First-principles data

bare Mo(110), reaction Mo(NtBu)2(NMe2)2 → Mo(NtBu)2(NMe2)* + NMe2* (Mo(NtBu)2(NMe2)2 = bis(tert-butylimido)bis(dimethylamido)molybdenum) at a full inhibitor layer of aniline (bound by aniline → C6H6N* + ½ H2; 2.6 per nm²), less one molecule per cell,, 1.54 nm² cell
functional: r2SCAN+rVV10
remark: not checked against measurements; a product has no bond to the surface, and might desorb
reaction energy with the products still adsorbed, referenced to the separated reactants: -1.22 eV

gas-phase reaction of CoCl2 with H2 giving the oxidative-addition product CoH2Cl2
functional: ωB97X-D3(BJ)
remark: a species has a lower, rearranged form; a species is a high-lying doublet, not what would really form
entropy of reaction at 298 K and 1 bar: -108.2 J/(mol K)
zero-point energy difference (products minus reactants): 10.3 kJ mol⁻¹

TaSi2 [P6222], off-center N on Si's site
functional: GGA-PBEsol
remark: not checked against measurements
ΔE_f relative to the most stable N site (Ta-rich limit set by E_f = 0 for a native defect): 0.00 eV
ΔE_f relative to the most stable N site (Si-rich limit set by E_f = 0 for a native defect): 2.65 eV
E_f − E_f,min for N sites at mid-range chemical potentials: 0.74 eV

(0001) surface of graphite, one impact of a neutral 5 eV Ar atom, 45° off-normal incidence, aimed along a line 1.26 Å from one top-layer C atom and 0.43 Å from another, substrate temperature 0 K, at the instant of maximum force on the projectile
functional: r2SCAN molecular dynamics
remark: the total energy wasn't well conserved; one trajectory, not a mean
projectile's kinetic energy: 2.82 eV

quartz (SiO2) [#154], C interstitial defect (C_{i}), total magnetic moment 1 μB for q = +1 and 0 μB for q = 0
functional: r²SCAN
remark: one charge is never the lowest (negative U); the same atoms are lower as another defect
mass-weighted structural difference ΔQ = (Σ m_i ΔR_i²)^½ between charge states +1 and 0: 1.50 amu^½ Å
largest atomic displacement between the +1 and 0 charge states: 0.11 Å

bare TiN(100), reaction MoO2Cl2 → MoO2Cl* + Cl* at a full inhibitor layer of pyridine (bound by pyridine → C5H4N* + ½ H2; 4.5 per nm²), 1.78 nm² cell, gas at 10 Pa
functional: transition-state theory on rev-vdW-DF2//r2SCAN+rVV10
remark: not checked against measurements; from a constrained structure, not a true saddle; the adsorbed precursor is ionized, so this holds only at about one per cell; the top may be a constrained point on the way into the layer; with estimated vibrations
Arrhenius activation energy for reaction from the adsorbed state (400 °C): 0.85 eV
base-10 logarithm of the unimolecular rate constant from the adsorbed state in s⁻¹ at 400 °C: 5.6
log10 of the site-normalized forward reaction rate in s⁻¹ at 400 °C, treating the reaction as irreversible: -0.9

aqueous cleavage of the Si-N bond of Si(OSi(OH)3)(OH)2-NHSiH3 (a cluster model of nitride with silica on it) by H3PO4, associative pathway, 3 additional explicit waters, etchant concentration 1 mol/L
functional: PBE0-D3(BJ)/SMD//B3LYP-D4
remark: this method missed its lab check; the change with temperature is unreliable; ωB97M-V's Si-N barriers are far below those from measured etch rates
log10(k_Eyring/s⁻¹) per bond at 80 °C with 1 mol/L etchant: 7.1
log10(k_Eyring/s⁻¹) per bond at 160 °C with 1 mol/L etchant: 6.0

La substituting for Hf paired with an O vacancy at the 180° domain wall on (010) in polar orthorhombic (Pca2₁) Hf0.5Zr0.5O2, with tetragonal displacements inverted across the wall and no slip of the polar layers, giving local Pbca order, alternating cation planes normal to c, defect associate of charge +1 occupying (0, 0, 0) and (0.25, -0.25, 0.25) in reduced coordinates of the nonpolar parent, 3-fold oxygen site, 53 Å² of wall per associate, wall motion taking oxygen across the cation plane
functional: HSE06 on r2SCAN+rVV10 geometries
remark: not checked against measurements
domain-wall propagation barrier in the absence of the defect, at equal wall area: 0.849 eV

4H-SiC, Ni incorporated on the Si sublattice (NiSi), at a hexagonal (h) Si lattice site, total spin moment 3 μB in the -1 charge state and 2 μB in the -2 charge state
functional: HSE06
remark: from an extrapolated curve; such barriers missed their lab check, and real ones can be far lower
classical activation energy for electron capture at charge -1, from the CC diagram: 0.27 eV

gaseous ZrI4, name: zirconium tetraiodide
functional: ωB97X-D3(BJ)
centre-to-ligand Zr–I distance: 2.636 Å
minimum I-Zr-I angle: 109 deg
largest angle subtended at Zr by two I atoms: 110 deg

Si + Sb system (two neutral atoms in free space), lowest-lying electronic state obtained
functional: scalar-relativistic r2SCAN
energy spacing of the two most stable electronic configurations identified at an interatomic distance of 0.45 Å: 0.02 eV
energy spacing of the two most stable electronic configurations identified at an interatomic distance of 0.5 Å: 0.93 eV
energy spacing of the two most stable electronic configurations identified at an interatomic distance of 0.6 Å: 0.96 eV
energy spacing of the two most stable electronic configurations identified at an interatomic distance of 2 Å: 0.75 eV
energy spacing of the two most stable electronic configurations identified at an interatomic distance of 2.2 Å: 0.16 eV

the gas-phase reaction Al(CH3CH(CH3)O)(CH3)2 + Si(OH)(CH3)(OSiH3)2 → Al(OSi(CH3)(OSiH3)2)(CH3)2 + CH3CH(CH3)OH, second reactant: a molecular model of a silanol beside a methyl; surface modeled: a low-k organosilicate
functional: ωB97X-D3(BJ)
remark: the new group bends back onto the metal, which a surface may not allow
d(Al–O) of the new bond in the first product: 1.73 Å
MBO(Al–O) for the new bond in the first product: 1.01
Hirshfeld charge q(Al) in the first product: 0.55 e